{"formula": "dissociation of adsorbed SiBr2Cl into SiBrCl* and Br* on Si-terminated Mo5Si3(110)", "xc": "rev-vdW-DF2", "remark": "not checked against measurements", "energy change of the surface reaction, each species adsorbed on its own [eV]": -1.00}